Computed values

HfTaSi2C4(11-20) (#156), 6.5 Å thin film
functional: HSE06
E_vac − E_CBM: 2.99 eV

Na2Nb2Se3S (#156)
functional: HISS
calculated band gap Eg: 1.12 eV

UFe2P2 (I4/mmm)
functional: LDA
N(E) within ~0.4 eV of EF: 1.563 states/eV per atom
highest spin moment of any atom: 0.000 μB

SiSbSe3 (#148)
functional: HSE06+D3(BJ)
cell volume per atom: 24.7 Å3/atom

ZrSn4S10 (#12), isolated sheet, 1L nanosheet
functional: r2SCAN+D3(BJ)
ionization potential (IP): 6.97 eV

Ba3ScNb2O9 (#164), neutral antisite Sc on the Nb sublattice (Sc_Nb), cell size N_atoms = 45
functional: HSE06
remark: doubtful: the average over energy may be far from the value at the Fermi level itself, and can even change the other way
N(E) within ~0.4 eV of EF: 0.141 states/eV per atom

Ir6InAl (#123), substitutional Pd impurity at the Ir site (Pd_Ir) (next to 4 In and 8 Ir), sublattice concentration 1/24
functional: MACE-MPA-0 (machine-learned potential)
substitutional energy: -0.73 eV

Mg3Y3Rh2Zn(10-10) (#189), 12.8 Å thin film
functional: HSE06
calculated band gap Eg: 0.00 eV

Cd3Y3PtCu2 (P-62m)
functional: r²SCAN
enthalpy of formation: -0.50 eV atom⁻¹

BaPtS6 (P-1)
functional: HSE06
calculated band gap Eg: 2.39 eV

TaW7 (#115), neutral W vacancy (V_W) (site 1 of 3), cell size N_atoms = 32
functional: r²SCAN
N(E) within ~0.4 eV of EF: 0.600 states/eV per atom

Ta2MoS5Se (#8), isolated sheet, 1L nanosheet
functional: MS1
remark: doubtful: it includes the strain energy of another functional's geometry
enthalpy of formation: -0.90 eV atom⁻¹

Ni2Au2In (#15), substitutional Sn impurity at the In site (Sn_In), sublattice concentration 1/6
functional: r²SCAN
substitutional energy: 0.11 eV

Ta5Ti3C8 (#21), substitutional Nb impurity at the Ti site (Nb_Ti) (site 2 of 2), sublattice concentration 1/6
functional: SCAN+rVV10
N(E) within ~0.4 eV of EF: 0.293 states/eV per atom

KBiSe2(11-20) (#160), 8.4 Å thin film
functional: MACE-MPA-0 (machine-learned potential)
surface energy: 0.29 J/m2

LaPdCd (#157), substitutional Li impurity at the Pd site (Li_Pd) (next to 3 Cd and 6 La), sublattice concentration 1/9
functional: HSE06
N(E) within ~0.4 eV of EF: 0.612 states/eV per atom